DFT results

Crystal & Space group & System & Method & Remark & Result \\
\hline
RbScIn2Cl6 & #146 & In-site Zn (ZnIn) (site 2 of 2), site fraction 1/6 & HSE06 & doubtful & calculated maximum bandgap in the neighbourhood of the Fermi energy 1.144 eV \\
Rb2CuF5 & P4/mmm & neutral F vacancy (5-fold site), 32-atom cell & GGA-PBEsol & - & net spin magnetisation per cell 1 Bohr magnetons; largest on-site spin moment 0.938 Bohr magnetons \\
MgIrO4 & #14 & - & r²SCAN & - & formation enthalpy -1.4 eV per atom \\
Hf2TlC MAX phase (10-10) surface & - & t_film = 14.3 Å & r2SCAN+SOC & - & density of electronic states g(E) within roughly 0.2 eV on either side of the Fermi level 0.457 states/eV per atom \\
In5GaP4Sb2 & #8 & In-site Mg (MgIn) (site 2 of 5), site fraction 1/15 & LDA & doubtful: it includes the strain energy of another functional's geometry & energy of substitution -0.1 eV \\
delta-Pd2Al3 & #164 & Pd-site Sn (SnPd), site fraction 1/18 & GGA-PBEsol & - & density of electronic states g(E) within roughly 0.4 eV on either side of the Fermi level 0.219 states/eV per atom \\
MgSnPAs & #24 & Mg-site In (InMg), site fraction 1/10 & AM05 & doubtful: it includes the strain energy of another functional's geometry & energy of substitution 1.2 eV \\
La2PtCu3Al4 & P-4m2 & Tl substituting for Al (site 2 of 3), 1 in 16 & vdW-DF3-opt1 & - & density of electronic states g(E) within roughly 0.4 eV on either side of the Fermi level 0.648 states/eV per atom \\
Hf2ZrTiO8 & #111 & Ti-site vanadium, site fraction 1/4 & HSE06 & - & calculated maximum bandgap in the neighbourhood of the Fermi energy 2.766 eV; calculated highest occupied to lowest unoccupied eigenvalue gap 2.766 eV; net spin magnetisation per cell 1 Bohr magnetons; largest on-site spin moment 0.828 Bohr magnetons \\
LaAgF4 (101) surface & #123 & t_film = 6.6 Å & r²SCAN & - & electron affinity χ 2.9 eV \\
K2NbRuO6 & #225 & neutral interstitial C (C_i), 30-atom cell, μ_i = μ_i(pure element) & GGA-PBEsol & - & defect formation energy 2.9 eV \\
SrBi2HfO6 & R3 & Pb substituting for Bi (site 2 of 2), 1 in 6 & GGA-PBEsol & - & net spin magnetisation per cell 1 Bohr magnetons; largest on-site spin moment 0.147 Bohr magnetons \\
Pb6STe5 & P-3m1 & - & PET-OMat-S (machine-learned potential) & - & cell volume per atom 34 A^3/atom \\
PtAl3 (110) surface & #62 & t_film = 7.6 Å & r²SCAN & - & work function Φ 4.2 eV \\
Cu2SnBr6 & - & neutral Cu-on-Sn antisite in a sheet, 36-atom cell & r²SCAN & - & work function Φ 6.2 eV \\
AgTl3Te2 & #14 & Tl-site Hg (HgTl) (12-fold site), site fraction 1/12 & r2SCAN+rVV10 & - & energy of substitution 1.0 eV \\